First-principles data

DFT-r2SCAN run on YNaSi2O [R-3m] finished: E_form = -1.42 eV atom⁻¹
r²SCAN+rVV10 run on InTe3 [Im-3m] finished: majority-minus-minority spin polarisation of the current = 0.00 %, rms group velocity of electrons at the Fermi energy = 12.35 10⁵ m/s, minimum directional plasma frequency = 7.65 eV, ρλ figure of merit = 11.1 10⁻¹⁶ Ω m², resistivity–mean free path product along the most favorable axis = 11.1 10⁻¹⁶ Ω m², ρλ figure of merit along the least favorable axis = 11.1 10⁻¹⁶ Ω m²
Boltzmann equation in PET-MAD, on a structure that the potential relaxed and DFT didn't run on LaY4NbWMoO16 [P-1], temperature: 300 finished: ratio of coherences' conductivity κC to total lattice thermal conductivity at 300 K (Boltzmann equation, machine-learned force field) = 30.00 %, 4-phonon scattering normalised by total scattering for heat-transporting modes at 300 K (phonon Boltzmann equation, MLFF) = 3.0 %, κ-weighted median phonon MFP (MLIP, BTE, 300 K) = 8.7 nm, MLIP lattice thermal conductivity in the a direction at 300 K from the phonon BTE = 1.95 W/m-K, lattice contribution to the thermal conductivity along b at 300 K (Boltzmann transport, ML interatomic potential) = 1.85 W/m-K, c-axis lattice thermal conductivity at 300 K from the Boltzmann transport equation with a machine-learned potential = 2.35 W/m-K
Boltzmann equation in r²SCAN run on gold indium oxide (Au3InO6) [R-3] finished: wave-like tunneling fraction of the lattice thermal conductivity at 300 K from the Boltzmann transport equation with r2SCAN = 1.26 %, max-to-min anisotropy ratio of the phonon thermal conductivity at 300 K from r²SCAN BTE calculations = 2.88, minimum principal component of κph(300 K) from the BTE at the r²SCAN level = 9.92 W/m-K, mean fractional phonon linewidth at T = 300 K from r²SCAN Boltzmann transport calculations = 0.90 %, mean κ_lat at T = 300 K obtained by solving the phonon Boltzmann equation with r2SCAN force constants = 16.14 W/m-K
DFT-r2SCAN run on technetium silicide (Tc5Si3) [I4/mcm], (112) surface plane finished: work function = 4.70 eV
r²SCANh run on InSbO3 [Pnma] finished: net spin moment = 0.00 μB per atom
r²SCAN+U+rVV10 run on (110) TaCuCOF6 surface [P2_13] finished: γ_surf = 0.13 J m⁻²
DFT-HSE06 run on aluminum rhodium oxide (AlRhO3) [R3c] finished: E_form = -2.01 eV atom⁻¹
r²SCAN+rVV10 run on potassium bismuth oxide (K23Bi9O24) [Cm] finished: volume = 21.2 Å³/atom
r²SCAN, from the optical spectrum run on Cd2In3 intermetallic [I-43d] finished: plasma frequency of the conduction electrons = 4.35 eV
r²SCAN+rVV10 run on Zn2BF4As [Cc] finished: E_form = -2.07 eV atom⁻¹
DFT-HSE06 run on Bi12SnO20 [I23] finished: net spin moment = 0.00 μB per atom